The reaction Si-H + HBr → Si-Br + H2 of one molecule with one Si-H bond in non-crystalline SiC hydrogenated to 42 at.% H (cell formula Si40C44H60) (at one 1.48 Å bond picked as typical, with the attacked Si bonded to 1 H, 1 C and 2 Si, and the leaving H to 1 Si, in the product) was studied in r2SCAN+rVV10 (remark: the glass is a bond-switching model), where its partial charge of the attacked silicon from Bader analysis equals 0.86 e and its net Bader charge on the reacting molecule's Br equals -0.67 e.
Within r2SCAN+rVV10, the reaction Si-Si + HCl → Si-Cl + H-Si of one molecule with one Si-Si bond in hydrogenated amorphous silicon, with 10% H (modelled as H12Si108) (at one 2.29 Å bond picked for a low transition state, with the attacked Si bonded to 4 Si, and the leaving Si to 4 Si at angles of 62°, 111° and 138° to the bond, before the molecule comes) (remark: a learned potential made the glass) is found to have a partial charge of the attacked silicon from Bader analysis of -0.11 e and an atoms-in-molecules (AIM) net charge of the leaving silicon of -0.19 e.
Within r2SCAN+rVV10, the reaction Si-O + H2S → Si-SH + H-O of one molecule with one Si-O bond in F-doped silicon oxide (SiOF) with 7 at.% F (amorphous Si36F8O68 model) (at one 1.63 Å bond picked for a low product, with the attacked Si bonded to 4 O, and the leaving O to 2 Si at an angle of 128° to the bond, with the molecule beside it, before it reacts) (remark: the glass is a bond-switching model) is found to have a partial charge of the attacked silicon from Bader analysis of 3.27 e, an atoms-in-molecules (AIM) net charge of the leaving oxygen of -1.63 e, a net Bader charge on the reacting molecule's S of 0.06 e and a net Bader charge on the transferring H of -0.02 e.
The reaction Si-CH3 + HBr → Si-Br + CH4 of one molecule with one Si-CH3 bond in OSG (SiCOH) with one methyl group per three Si atoms (modeled as Si30C10O55H30) (at one 1.83 Å bond picked as typical, with the attacked Si bonded to 3 O and 1 C, and the leaving C to 3 H and 1 Si at angles of 109°, 111° and 112° to the bond, in the product) was studied in r2SCAN+rVV10 (remark: the glass is a bond-switching model), where its partial charge of the attacked silicon from Bader analysis equals 3.16 e and its net Bader charge on the reacting molecule's Br equals -0.71 e.
The reaction Si-O + CH3OH → Si-OCH3 + H-O of one molecule with one Si-O bond in organosilicate glass (SiCOH) with CH2 as a quarter of its bridges (modelled as Si32C16O48H32) (at one 1.64 Å bond picked for a low transition state, with the attacked Si bonded to 3 O and 1 C, and the leaving O to 2 Si at an angle of 131° to the bond, at the transition state) was studied in r2SCAN+rVV10 (remark: the glass is a bond-switching model; the highest of 2 saddles), where its partial charge of the attacked silicon from Bader analysis equals 3.14 e, its atoms-in-molecules (AIM) net charge of the leaving oxygen equals -1.54 e, its net Bader charge on the reacting molecule's O equals -1.34 e and its net Bader charge on the transferring H equals 0.66 e.
The reaction Si-O + H2S → Si-SH + H-O of one molecule with one Si-O bond in non-crystalline HfSiO4 (at one 1.62 Å bond picked as typical, with the attacked Si bonded to 4 O, and the leaving O to 2 Si at an angle of 138° to the bond, before the molecule comes) was studied in r2SCAN+rVV10 (remark: a learned potential made the glass), where its partial charge of the attacked silicon from Bader analysis equals 3.26 e and its atoms-in-molecules (AIM) net charge of the leaving oxygen equals -1.63 e.
The reaction Si-C + CH3OH → Si-OCH3 + H-C of one molecule with one Si-C bond in amorphous SiOCN with 11% H (modelled as Si40O40N18C10H14) (at one 1.91 Å bond picked for a low transition state, with the attacked Si bonded to 1 O and 3 C, and the leaving C to 4 Si at angles of 106°, 107° and 122° to the bond, in the product) was studied in r2SCAN+rVV10 (remark: the glass is a bond-switching model), where its partial charge of the attacked silicon from Bader analysis equals 2.95 e, its atoms-in-molecules (AIM) net charge of the leaving carbon equals -2.22 e, its net Bader charge on the reacting molecule's O equals -1.38 e and its net Bader charge on the transferring H equals 0.07 e.
The reaction Si-O + HCl → Si-Cl + H-O of one molecule with one Si-O bond in a-SiO2 (normal density, bond-switching model) (at one 1.64 Å bond picked for a low transition state, with the attacked Si bonded to 4 O, and the leaving O to 2 Si at an angle of 113° to the bond, with the molecule beside it, before it reacts) was studied in r2SCAN+rVV10 (remark: the glass is a bond-switching model), where its partial charge of the attacked silicon from Bader analysis equals 3.25 e, its atoms-in-molecules (AIM) net charge of the leaving oxygen equals -1.64 e, its net Bader charge on the reacting molecule's Cl equals -0.33 e and its net Bader charge on the transferring H equals 0.33 e.
The reaction Si-N + HBr → Si-Br + H-N of one molecule with one Si-N bond in non-crystalline Si4O5N2 (at one 1.75 Å bond picked for a low transition state, with the attacked Si bonded to 2 O and 2 N, and the leaving N to 3 Si at angles of 115° and 129° to the bond, with the molecule beside it, before it reacts) was studied in r2SCAN+rVV10 (remark: a learned potential made the glass), where its partial charge of the attacked silicon from Bader analysis equals 3.17 e, its atoms-in-molecules (AIM) net charge of the leaving nitrogen equals -2.30 e, its net Bader charge on the reacting molecule's Br equals -0.20 e and its net Bader charge on the transferring H equals 0.22 e.
The reaction Si-O + H2 → Si-H + H-O of one molecule with one Si-O bond in non-crystalline Al2SiO5 (at one 1.57 Å bond picked for a low transition state, with the attacked Si bonded to 4 O, and the leaving O to 1 Si and 1 Al at an angle of 147° to the bond, in the product) was studied in r2SCAN+rVV10 (remark: a learned potential made the glass; the attacked bond doesn't fully break), where its partial charge of the attacked silicon from Bader analysis equals 3.13 e, its atoms-in-molecules (AIM) net charge of the leaving oxygen equals -1.53 e, its Bader charge of the molecule's attacking hydrogen equals -0.68 e and its net Bader charge on the transferring H equals 0.67 e.
The reaction Si-O + HBr → Si-Br + H-O of one molecule with one Si-O bond in non-crystalline La2Si2O7 (at one 1.63 Å bond picked as typical, with the attacked Si bonded to 4 O, and the leaving O to 1 Si and 2 La at angles of 103° and 134° to the bond, before the molecule comes) was studied in r2SCAN+rVV10 (remark: a learned potential made the glass), where its partial charge of the attacked silicon from Bader analysis equals 3.21 e and its atoms-in-molecules (AIM) net charge of the leaving oxygen equals -1.54 e.
The reaction Si-O + HCl → Si-Cl + H-O of one molecule with one Si-O bond in amorphous SiOₓ with x = 1.75 (modelled as Si40O70) (at one 1.63 Å bond picked as typical, with the attacked Si bonded to 4 O, and the leaving O to 2 Si at an angle of 137° to the bond, with the molecule beside it, before it reacts) was studied in r2SCAN+rVV10 (remark: the glass is a bond-switching model), where its partial charge of the attacked silicon from Bader analysis equals 3.26 e, its atoms-in-molecules (AIM) net charge of the leaving oxygen equals -1.63 e, its net Bader charge on the reacting molecule's Cl equals -0.32 e and its net Bader charge on the transferring H equals 0.33 e.
The reaction Si-O + H2 → Si-H + H-O of one molecule with one Si-O bond in non-crystalline MgSiO3 (at one 1.63 Å bond picked as typical, with the attacked Si bonded to 4 O, and the leaving O to 1 Si and 2 Mg at angles of 117° and 125° to the bond, before the molecule comes) was studied in r2SCAN+rVV10 (remark: a learned potential made the glass), where its partial charge of the attacked silicon from Bader analysis equals 3.22 e and its atoms-in-molecules (AIM) net charge of the leaving oxygen equals -1.64 e.